We ran r²SCAN+rVV10 with HSE06 band edges on P-62m Yb3Si5(10-10) on P63mc BeO(10-10) (remark: this method failed a lab check: a barrier's change between two metals on one substrate) and found that its electron barrier is 4.74 eV and its hole barrier is 4.86 eV.

We ran r²SCAN+rVV10 on Pm-3m MgPd(110) on Fd-3m Ag2MoO4(110) and found that its shortest distance across is 2.02 Å and its interface dipole is -0.56 eV.

We ran r²SCAN+rVV10 with HSE06 band edges on Pm-3m RbCaF3(100) on I4/mmm Li2CN2(213) and found that its valence offset (film less substrate) is -4.21 eV and its conduction offset (film less substrate) is -0.41 eV.

We ran r2SCAN on the largely disordered LaRu/a-Al₂O₃ interface, with 2 interfacial O atoms per nm² (remark: a learned potential made the glass; this method failed its lab check) and found that its effective work function is 3.045 eV.

When Pa-3 MgSe₂(110)/Ia-3 La₂O₃(110) is calculated with r²SCAN+rVV10 with HSE06 band edges, the valence offset (film less substrate) is 1.10 eV and the conduction offset (film less substrate) is -1.15 eV.

When crystalline Nb3TiC4 on amorphous Al2O3 with 7 O/nm² between them is calculated with r²SCAN with HSE06 band edges (remark: a learned potential made the glass; doubtful), the hole barrier is 3.775 eV.

When AuZn deposited on GaN(0001) is calculated with r2SCAN, the interface energy is 1.15 J/m².

When Fm-3m CaF₂(111)/Cmcm InVO₄(010) is calculated with r²SCAN+rVV10, the work of separation is 0.68 J/m², the shortest distance across is 2.07 Å and the interface dipole is -1.49 eV.